At the optB88-vdW//rev-vdW-DF2 level, AlH2(CH2CHCH2) on Al/Co-terminated CoAl(110) (remark: the same calculation in rev-vdW-DF2 missed its lab check; some starts fell apart, so it may be short-lived) shows an adsorption energy (negative if bound) of -3.44 eV and a formation energy (against Al(s), CH4(g) and H2(g)) of 0.47 eV.

According to RPBE-D3//r²SCAN+rVV10, RuCp2 adsorbed on bare anatase TiO2(101) (coverage 0.86 per nm², intact) (remark: not checked against measurements) has an adsorption energy (negative if bound) of -0.63 eV.

According to rev-vdW-DF2, SiHI3 adsorbate on Si-terminated RhSi(011) with the MnP structure (lattice axes b < a < c) (remark: this method missed its lab check; some starts fell apart, so it may be short-lived) has an adsorption energy (negative if bound) of -0.88 eV and a formation energy (against HI(g), SiH4(g) and H2(g)) of -2.89 eV.

According to r²SCAN+rVV10//rev-vdW-DF2, Ru(C6H6)(chd) adsorbed on Ru(0001) precovered with 7.5 NH per nm² (1.59 nm² cell, chd: 1,3-cyclohexadiene) (remark: the same calculation in rev-vdW-DF2 missed its lab check on clean surfaces) has an adsorption energy (negative if bound) of -1.10 eV.

According to rev-vdW-DF2//r²SCAN+rVV10, NH3 on bare beta-Ga2O3(010) (molecularly adsorbed at 0.73 per nm²) (remark: the surface is metastable, as it has a lower form) has an adsorption energy (negative if bound) of -1.82 eV.

According to HSE06-D3//r²SCAN+rVV10, Hf(NEtMe)4 adsorbed on α-cristobalite SiO2(101) with 2.4 OSiMe3 and 2.4 OH per nm² (coverage 0.61 per nm², intact) (remark: not checked against measurements; one of several forms of this termination) has an adsorption energy (negative if bound) of -0.77 eV.

According to r²SCAN+rVV10, ZrCl4 on Si(110) whose top Si atoms each carry one H (molecularly adsorbed at 0.80 per nm²) (remark: not checked against measurements) has an adsorption energy (negative if bound) of -0.38 eV.

At the rev-vdW-DF2//r²SCAN+rVV10 level, dicobalt hexacarbonyl tert-butylacetylene adsorbed on bare AlN(10-10) (molecularly adsorbed at 0.59 per nm²) (remark: not checked against measurements; at best metastable, as a reacted form is lower in r2SCAN+rVV10) shows an adsorption energy (negative if bound) of -5.06 eV.

According to rev-vdW-DF2, HexSH adsorbed on TiN(111), with a full layer of O in the places of the next N, and H on one O in three (coverage 0.62 per nm², intact) (remark: not checked against measurements; an idealized termination) has an adsorption energy (negative if bound) of -0.91 eV.

At the RPBE level, atomic O adsorbed on Cu(100), with half a layer of Cl in fourfold hollows (c(2×2)) (0.99 adsorbates per nm²) (remark: not checked against measurements) shows an adsorption energy (negative if bound) of -3.39 eV and an adsorption energy (against half a free O2 molecule) of -0.49 eV.

At the optB88-vdW//rev-vdW-DF2 level, adsorbed SiH3I on Ni–Si-terminated NiSi(010) (lattice constants ordered b < a < c) (remark: the same calculation in rev-vdW-DF2 missed its lab check; some starts fell apart, so it may be short-lived) shows an adsorption energy (negative if bound) of -1.03 eV and a formation energy (against SiH4(g), HI(g) and H2(g)) of -1.70 eV.

At the ωB97M-V//r²SCAN+rVV10 level, MoO2Cl2 adsorbed on 4H-SiC(0001), with one OH on each top Si atom (coverage 1.02 per nm², intact) (remark: not checked against measurements; an idealized termination) shows an adsorption energy (negative if bound) of -0.45 eV.

At the HSE06-D3//r²SCAN+rVV10 level, H2O on the bare GaSb(110) surface (molecularly adsorbed at 0.63 per nm²) (remark: the same calculation in r2SCAN+rVV10 missed its lab check) shows an adsorption energy (negative if bound) of -0.79 eV.

According to rev-vdW-DF2//r²SCAN+rVV10, Si3H8 adsorbed on hydroxylated α-Al2O3(0001), with 15.3 bridging OH per nm² (coverage 0.73 per nm², intact) (remark: not checked against measurements) has an adsorption energy (negative if bound) of -0.46 eV.

At the r²SCAN+rVV10 level, BCl3-adsorbed hydroxylated m-ZrO2 (-111) surface, 4.5 bridging OH groups/nm² (molecularly adsorbed at 0.75 per nm²) (remark: not checked against measurements; a bond of the surface opens) shows an adsorption energy (negative if bound) of -2.67 eV.

According to optB88-vdW//rev-vdW-DF2, atomic F adsorbed on Al/Ni-terminated NiAl(110) (remark: the same calculation in rev-vdW-DF2 missed its lab check) has an adsorption energy (negative if bound) of -4.92 eV and a formation energy (against HF(g) and H2(g)) of -1.13 eV.

At the HSE06-D3//r²SCAN+rVV10 level, TiF4 adsorbate on dimerized Si0.5Ge0.5(100), 2×1 reconstruction, every dimer atom carrying exactly one H (molecularly adsorbed at 0.82 per nm²) (remark: not checked against measurements; one random arrangement of the alloy) shows an adsorption energy (negative if bound) of -0.43 eV.

According to r²SCAN+rVV10, CO on an unpassivated Ge(100) wafer surface, p(2×2) with buckled dimers (molecularly adsorbed at 0.78 per nm²) (remark: this method missed its lab check) has an adsorption energy (negative if bound) of -0.75 eV.

According to vdW-DF2, DMAC (AlMe2Cl) on bare Au(111) (molecularly adsorbed at 0.86 per nm²) (remark: the same calculation in r2SCAN+rVV10 missed its lab check; the real surface's reconstruction is left out; counts from the monomer, though the vapour can be largely dimers) has an adsorption energy (negative if bound) of -0.58 eV.

At the RPBE-D3//r²SCAN+rVV10 level, SiMe2(NMe2)2 adsorbed on bare α-MoO3(010) (molecularly adsorbed at 0.77 per nm²) (remark: not checked against measurements; the gap nearly closes, so it's sensitive to the cell and method; at best metastable, as a reacted form is lower in r2SCAN+rVV10) shows an adsorption energy (negative if bound) of -0.97 eV.

At the ωB97M-V//r²SCAN+rVV10 level, acetylacetone (enol) adsorbed on bare bixbyite Y2O3(111) (molecularly adsorbed at 0.52 per nm²) (remark: at best metastable, as a reacted form is lower in r2SCAN+rVV10) shows an adsorption energy (negative if bound) of -2.64 eV.

At the RPBE//rev-vdW-DF2 level, SiH4 adsorbed on Mo(110) (remark: the same calculation in rev-vdW-DF2 missed its lab check; some starts fell apart, so it may be short-lived) shows an adsorption energy (negative if bound) of -1.83 eV.

At the RPA@PBEsol//r²SCAN+rVV10 level, GaMe3 adsorbed on β-Si3N4(0001) with 6.0 NH2 and 6.0 NH per nm² (coverage 0.67 per nm², intact) (remark: not checked against measurements) shows an adsorption energy (negative if bound) of -0.89 eV.

According to RPBE-D3//r²SCAN+rVV10, C2H4 adsorbed on monolayer MoS2 (freestanding) (molecularly adsorbed at 0.72 per nm²) (remark: not checked against measurements) has an adsorption energy (negative if bound) of -0.22 eV.

According to RPBE-D3//r²SCAN+rVV10, ZnEt2 adsorbed on bare GaN(10-10) (molecularly adsorbed at 0.55 per nm²) (remark: not checked against measurements; at best metastable, as a reacted form is lower in r2SCAN+rVV10) has an adsorption energy (negative if bound) of -1.31 eV.

At the rev-vdW-DF2 level, SiH2(NEt2)2 adsorbed on bare W(110) (coverage 0.67 per nm², intact) (remark: the same calculation in r2SCAN+rVV10 missed its lab check; at best metastable, as a reacted form is lower in r2SCAN+rVV10) shows an adsorption energy (negative if bound) of -3.54 eV.

According to RPBE-D3//r²SCAN+rVV10, MoF6 on hydroxylated h-La2O3(0001) (10.0 OH/nm²) (molecularly adsorbed at 0.83 per nm²) (remark: not checked against measurements; one of several forms of this termination; the surface is metastable, as it has a lower form; a bond of the surface opens) has an adsorption energy (negative if bound) of -2.85 eV.

According to rev-vdW-DF2, HN(CH3)2 adsorbed on Si-terminated TiSi(210) (axes b < c < a) (remark: this method missed its lab check) has an adsorption energy (negative if bound) of -1.41 eV and a formation energy (against CH4(g), NH3(g) and H2(g)) of 0.48 eV.

At the r²SCAN+rVV10 level, F2 adsorbed on hydroxylated monoclinic HfO2(-111), with 2.3 terminal OH, 2.3 bridging OH and 2.3 H2O per nm² (molecularly adsorbed at 0.76 per nm²) (remark: not checked against measurements; at best metastable, as a reacted form is lower in r2SCAN+rVV10) shows an adsorption energy (negative if bound) of -0.35 eV.

At the r²SCAN+rVV10//rev-vdW-DF2 level, Al(CH3CH(CH2)CH3)3 adsorbed on Al-terminated RuAl(100) precovered with 14.9 Al per nm² (1.61 nm² cell) (remark: the same calculation in rev-vdW-DF2 missed its lab check on clean surfaces; an adsorbed state may be short-lived; the layer is metastable) shows an adsorption energy (negative if bound) of -1.16 eV.

According to RPBE//rev-vdW-DF2, SiCl4 on Si-terminated C54 TiSi2(111) with 8.8 preadsorbed Si atoms per nm² (supercell area of 1.36 nm²) (remark: the same calculation in rev-vdW-DF2 missed its lab check on clean surfaces) has an adsorption energy (negative if bound) of 0.24 eV and a change in adsorption energy from the clean surface (positive if weaker) of 0.03 eV.

At the vdW-DF2 level, OH on clean Pd(111) (molecularly adsorbed at 0.95 per nm²) (remark: the same calculation in r2SCAN+rVV10 missed its lab check) shows an adsorption energy (negative if bound) of -2.36 eV.